First-principles data

Si(111), with one H on each top Si atom, then modified (added HCl: 3.5 per nm²), recoil ejection of SiH3 from the surface, kick along the outward normal to the group SiH3 as a whole, which has 1 Si-Si bond to the surface and whose Si lies 0.89 Å below the highest atom, 1.15 nm² cell at 0 K, one trajectory after a recoil of 3.985 eV | r2SCAN molecular dynamics | peak force opposing SiH₃ ejection: 2.13 eV/Å | increase in SiH₃ height at maximum force F_max: 0.77 angstrom | polar emission angle of SiH₃ on clearing the surface: 6 degrees | in-plane centre-of-mass kinetic energy of the SiH₃ group as it comes free: 0.00 eV | rovibrational kinetic energy of SiH₃ as it clears the surface: 0.00 eV | slab kinetic energy as SiH₃ clears the surface: 0.21 eV
quartz (SiO₂) in P3₂21, F-Hf pair (FO–HfSi), most favourable atomic arrangement for each defect charge | r2SCAN meta-GGA (remark: not checked against measurements) | min eig(Pij), elastic dipole tensor, q = -1, EF − E_VBM = 0 (positive for expansion): 2.3 eV | elastic dipole tensor, middle principal component, q = -1, EF at VBM, positive if the defect expands the lattice: 5.2 eV | highest principal component of the elastic dipole tensor, P_max (charge state -1, Fermi level at the valence band maximum, positive for expansion of the host): 13.7 eV
(2×2) phase of fcc-site O on Ir(111) at 1/4 ML coverage, C atom (bonded to H and C, and to 2 Ir of the surface) of intact adsorbed C2H2, 0.98 nm⁻² coverage | r2SCAN+rVV10 (remark: a bond of the surface opens) | bond distance R(C–H): 1.09 angstrom | bond distance R(C–C): 1.42 angstrom | shortest C–Ir bond length to the surface: 2.11 angstrom | max. C-Ir bond length (adsorbate-substrate): 2.13 angstrom | z − z(top heavy atom of the adsorbate-free surface): 0.5 angstrom
β-Si₃N₄(0001) surface with 6.0 NH₂/nm² and 6.0 NH/nm², reaction N-Zr(C5H5)(NMe2)2* + N2H4 → N-Zr(C5H5)(NMe2)(NHNH2)* + HNMe2 (co-reactant's ligand exchange; following N-H* + ZrCp(NMe2)3 → N-Zr(C5H5)(NMe2)2* + HNMe2; the grafted Zr is bonded to one NH of the surface), A_cell = 1.50 nm² | transition-state theory on rev-vdW-DF2//r2SCAN+rVV10 (remark: r2SCAN+rVV10 missed its lab check on barriers) | log10(r/s⁻¹) per free site from the gas at 1 Torr and 100 °C: -2.4 | log10(r/s⁻¹) per free site from the gas at 1 Torr and 200 °C: -1.6 | log10(r/s⁻¹) per free site from the gas at 1 Torr and 300 °C: -1.0 | log10(r/s⁻¹) per free site from the gas at 1 Torr and 400 °C: -0.5 | log10(k/s⁻¹) from the adsorbed state at 100 °C: 2.4 | log10(k/s⁻¹) from the adsorbed state at 200 °C: 4.4
zinc blende CdTe, Cr at the Cd position (CrCd), total magnetic moment 3 μB for q = +1 and 4 μB for q = 0 | HSE06 hybrid DFT (remark: such energies were too low in their lab check) | vertical transition energy for radiative electron capture, initial charge state +1: 1.25 eV | vertical optical transition energy for hole ionization at q = +1: 0.27 eV
hydroxylated monoclinic ZrO2(001), with 7.5 bridging OH per nm², after adsorbing 3.7 HF per nm², 1.07 nm² cell | RPBE//r2SCAN+rVV10 | ΔV_vac relative to the unmodified surface, referenced to the bulk-like potential in the slab interior: 0.32 eV
amorphous InGaO_x (In/Ga = 1/2), O atom (bonded to 3 Ga; 2.76 Å from the defect) at an O vacancy (charge 0; the missing O was bonded to 2 In and 1 Ga; nearest metals Ga at 1.5 Å, In at 1.8 Å, In at 2.3 Å, Ga at 3.4 Å and Ga at 3.4 Å) | r2SCAN meta-GGA (remark: not checked against measurements; a learned potential made the glass; with the core hole its sign may differ) | O 1s BE shift (initial state only) vs. mean O BE of the defect-free film: 0.62 eV | O 1s binding energy shift without final-state effects, relative to the same atom in the absence of the defect: -0.03 eV
zircon-type ZrSiO₄, oxygen divacancy (VO–VO), charge +1, spin 1/2, about C2v symmetry, nucleus: Zr with 6 O at 2.11 to 2.23 Å, 2.95 Å from the atom with the most spin | DD-PBE0 on HSE06 geometries | N↑ − N↓ in the atom's Voronoi cell: 0.147 electrons